Formula & Space group & Case & Theory & Surface energy γ [J/m^2] \\
\hline
Ca2Ag3In2 & C2/m & (001) surface, 6.5 Å film & PET-MAD-S 1.6 (machine-learned potential) & 0.87 \\